Compound	System	Theory	Remark	Result
Fe(CO)3 + Br⁺ + 2e⁻ channel in the electron ionization of gas-phase FeBr(CO)3	-	B2GP-PLYP-D3(BJ)//ωB97X-D3(BJ)	not checked against measurements; a ground state's spin is unsure; spin-contaminated	minimum energy thermochemically required for the reaction at 0 K 14.76 eV
interstitial H in amorphous In-Ga-Zn oxide (In:Ga:Zn = 10:1:1)	177-atom sample no. 6, Fermi level at the conduction band minimum, against ½H2	HISS	a learned potential made the glass; not checked against measurements	formation energy at the most stable site in charge state +1 -1.24 eV; lowest formation energy over sites at charge -1, considering only hydride configurations at -1 0.25 eV